DFT results

Sc3RhPdPtGa3 (space group P-6) was studied in r2SCAN, where its minimum rhodium–gallium bond distance d_min equals 2.59 Å, its minimum palladium–gallium bond distance d_min equals 2.66 Å, its minimum platinum–gallium bond distance d_min equals 2.69 Å and its minimum scandium–platinum bond distance d_min equals 2.78 Å.
BiAgLa2 (space group P4/mmm) was studied in r²SCAN+rVV10, where its minimum lanthanum–silver bond distance d_min equals 3.39 Å and its minimum lanthanum–bismuth bond distance d_min equals 3.39 Å.
Within r²SCAN+U, MnZnTl2F6 (space group Fm-3m) is found to have a minimum zinc–fluorine bond distance d_min of 2.05 Å, a minimum manganese–fluorine bond distance d_min of 2.13 Å and a minimum thallium–fluorine bond distance d_min of 2.96 Å.
PaLi2K2Te4 (space group C2/m) was studied in r²SCAN+rVV10, where its minimum lithium–tellurium bond distance d_min equals 2.75 Å, its minimum protactinium–tellurium bond distance d_min equals 3.09 Å and its minimum potassium–tellurium bond distance d_min equals 3.56 Å.
Sn6Fe4Ca (space group I-42m) was studied in r2SCAN, where its closest Fe–Fe contact distance equals 2.46 Å, its minimum iron–tin bond distance d_min equals 2.60 Å and its minimum calcium–tin bond distance d_min equals 3.30 Å.
Ni2BiNa2O6 (space group C2/m) was studied in r²SCAN+U, where its minimum nickel–oxygen bond distance d_min equals 1.98 Å, its minimum bismuth–oxygen bond distance d_min equals 2.11 Å and its minimum sodium–oxygen bond distance d_min equals 2.30 Å.
Mn5Si (space group Amm2) was studied in r2SCAN, where its minimum manganese–silicon bond distance d_min equals 2.53 Å and its closest Mn–Mn contact distance equals 2.58 Å.
C10H12CuN4O6 (space group P-1) was studied in r²SCAN+rVV10, where its minimum oxygen–hydrogen bond distance d_min equals 0.97 Å, its minimum nitrogen–hydrogen bond distance d_min equals 1.02 Å, its minimum carbon–hydrogen bond distance d_min equals 1.07 Å, its minimum carbon–oxygen bond distance d_min equals 1.23 Å, its minimum carbon–nitrogen bond distance d_min equals 1.33 Å and its minimum copper–nitrogen bond distance d_min equals 1.96 Å.
In7Ag4La3 (space group C2/m) was studied in r2SCAN, where its minimum silver–indium bond distance d_min equals 2.74 Å, its minimum lanthanum–indium bond distance d_min equals 3.37 Å and its minimum lanthanum–silver bond distance d_min equals 3.38 Å.
Within r²SCAN+U, CuLi2Cl4 (space group C2/m) is found to have a minimum copper–chlorine bond distance d_min of 2.30 Å and a minimum lithium–chlorine bond distance d_min of 2.49 Å.
Au2RhBa5O (space group Cmc2_1) was studied in r2SCAN, where its minimum barium–oxygen bond distance d_min equals 2.38 Å, its minimum barium–rhodium bond distance d_min equals 2.84 Å and its minimum barium–gold bond distance d_min equals 3.39 Å.
Within r2SCAN, ZnRuNiTa (space group I-4m2) is found to have a minimum nickel–zinc bond distance d_min of 2.63 Å, a minimum tantalum–nickel bond distance d_min of 2.63 Å and a minimum tantalum–ruthenium bond distance d_min of 2.63 Å.
Within r²SCAN+U, RbCuFeP2O8 (space group P2_1/c) is found to have a minimum phosphorus–oxygen bond distance d_min of 1.52 Å, a minimum copper–oxygen bond distance d_min of 1.92 Å, a minimum iron–oxygen bond distance d_min of 1.95 Å and a minimum rubidium–oxygen bond distance d_min of 2.90 Å.
Within r2SCAN, Mn5V4Hf (space group P4/mmm) is found to have a minimum vanadium–manganese bond distance d_min of 2.55 Å and a minimum hafnium–manganese bond distance d_min of 2.90 Å.
Ga6Ce (space group P4/nbm) was studied in r2SCAN, where its closest Ga–Ga contact distance equals 2.45 Å and its minimum cerium–gallium bond distance d_min equals 3.23 Å.
Mn4ZnCu3O12 (space group Im-3) was studied in r²SCAN+U, where its minimum manganese–oxygen bond distance d_min equals 1.89 Å, its minimum copper–oxygen bond distance d_min equals 1.92 Å and its minimum zinc–oxygen bond distance d_min equals 2.50 Å.